Computed values

In experiments on Cs2ZrO3 (Cmcm), the density is 5.2 g/cm³ (orthorhombic, theoretical (X-ray) density).
Q: What does r2SCAN meta-GGA give for orthorhombic cesium zirconate (Cs2ZrO3) (Cmcm)?
A: The calculated density is 5.15 g/cm3, the signed distance to the hull of all other phases (positive above) is -70 meV atom⁻¹ and the E_coh per atom is 5.26 eV per atom.

Task: estimate the r2SCAN meta-GGA result for Ti19N20 (P-1).
Answer: calculated density 5.25 g/cm3, signed distance to the hull of all other phases (positive above) -4 meV atom⁻¹, E_coh per atom 6.65 eV per atom and electronic density of states at the Fermi level N(E_F) 0.36 per eV per atom

Q: What does optB86b-vdW give for orthorhombic PbBi2O4 (Pcc2)?
A: The E_exf is 20.8 meV Å⁻².

Task: estimate the the study of doping limits (r2SCAN, against HSE06's band edges) result for cubic actinium phosphide (AcP) (Fm-3m).
Answer: p-type dopability limit above the valence band edge -0.19 eV and n-type doping limit below the CBM -2.39 eV

Q: What does r2SCAN meta-GGA give for tetragonal Mn5GaB2 (I4/mcm)?
A: The net magnetization is 1.3 Bohr magnetons per atom.

Task: estimate the r2SCAN meta-GGA result for Gd2Ge2O7 (P41212).
Answer: weighted surface energy of the Wulff shape 1.24 J/m^2, flatness of the Wulff polyhedron 1.18, elongation of the Wulff shape 1, equilibrium crystal shape (ECS) sphericity Ψ 0.91 and formation energy of a 5-nanometer particle -2.644 eV per atom

Task: estimate the r2SCAN+rVV10 result for Ba5NiBi2 (Pnnm).
Answer: net magnetization 0.0 Bohr magnetons per atom

Q: What does r2SCAN+rVV10 give for the (102) surface of Ac2O2Te (I4/mmm)?
A: The surface formation energy is 0.9 J/m^2.

Q: What does r2SCAN meta-GGA give for Cr3Nb9S16 (C2/m)?
A: The calculated density is 5.06 g/cm3, the signed distance to the hull of all other phases (positive above) is 76 meV atom⁻¹, the E_coh per atom is 5.32 eV per atom and the electronic density of states at the Fermi level N(E_F) is 0.31 per eV per atom.

Task: estimate the r2SCAN+rVV10 result for triclinic Mg8MoCd7Sn15BAs32 (P1).
Answer: bulk modulus 58 GPa

Q: What does r2SCAN meta-GGA give for rhombohedral Bi5Ir3Mo12O48 (R3)?
A: The bulk modulus is 30 GPa.

Task: estimate the r2SCAN meta-GGA result for orthorhombic PbMg2Zn7SnTeO16 (C222_1).
Answer: calculated density 6.27 g/cm3, signed distance to the hull of all other phases (positive above) 19 meV atom⁻¹ and E_coh per atom 4.13 eV per atom